Calculated properties

Within PBEsol on HSE06 geometries, a C dangling bond (backed by three Si) with added F (charge 0; 0.2 Å into the 4H-SiC from the interface at the C face (000-1) of 4H-SiC; nearest its centre are C at 0.7 Å, F at 0.7 Å and Si at 2.1 Å) in a stack of nitrided SiO2 on the 4H-SiC{0001} faces (remark: atoms' shifts narrowly missed their lab check; one small model of the interface) is found to have a defect-induced initial-state ΔEB(Si 2p) for one atom at a distance of 3.3 Å from the defect center of 0.00 eV, a defect-induced initial-state ΔEB(O 1s) for one atom at a distance of 3.4 Å from the defect center of -0.12 eV, a defect-induced initial-state ΔEB(C 1s) for one atom at a distance of 3.5 Å from the defect center of 0.07 eV, a defect-induced initial-state ΔEB(C 1s) for one atom at a distance of 3.6 Å from the defect center of 0.09 eV, a defect-induced initial-state ΔEB(O 1s) for one atom at a distance of 3.7 Å from the defect center of -0.15 eV and a defect-induced initial-state ΔEB(C 1s) for one atom at a distance of 3.7 Å from the defect center of 0.10 eV.

Within PBEsol on HSE06 geometries, interstitial H (charge -1; 8.9 Å into the Si0.75Ge0.25 from the interface; nearest its centre are H at 0.0 Å, Si at 1.7 Å and Si at 2.4 Å) in a stack of SiO2 on (001)-oriented Si0.75Ge0.25 strained to match the silicon lattice (remark: atoms' shifts narrowly missed their lab check; one small model of the interface; the alloy is an ordered stand-in) is found to have a change in Si 2p binding energy on introducing the defect (initial-state model, 2-atom average at 2.9 Å from the defect centre) of -0.24 eV, a defect-induced initial-state ΔEB(Ge 2p) for one atom at a distance of 4.2 Å from the defect center of -0.58 eV, a change in Si 2p binding energy on introducing the defect (initial-state model, 2-atom average at 4.3 Å from the defect centre) of -0.24 eV and a change in Ge 2p binding energy on introducing the defect (initial-state model, 3-atom average at 4.5 Å from the defect centre) of -0.22 eV.

An O vacancy with added 2 F (charge 0; 0.7 Å into the orthorhombic Hf0.5Zr0.5O2 from the interface; nearest its centre are F at 0.9 Å, F at 1.4 Å and Zr at 1.8 Å) in a stack of interface model of orthorhombic Hf0.5Zr0.5O2(100) on a-SiO2 was studied in PBEsol on HSE06 geometries (remark: atoms' shifts narrowly missed their lab check; one small model of the interface; the alloy is an ordered stand-in), where its defect-induced chemical shift of the silicon 2p binding energy (initial state, one atom, higher-valued of 2 environments at 3.4 Å from the defect centre) equals -0.02 eV, its defect-induced initial-state ΔEB(Hf 4f) for one atom at a distance of 3.5 Å from the defect center equals 0.08 eV, its defect-induced initial-state ΔEB(O 1s) for one atom at a distance of 3.7 Å from the defect center equals -0.99 eV, its defect-induced initial-state ΔEB(Hf 4f) for one atom at a distance of 4.2 Å from the defect center equals -0.18 eV and its defect-induced initial-state ΔEB(O 1s) for one atom at a distance of 4.3 Å from the defect center equals -0.22 eV.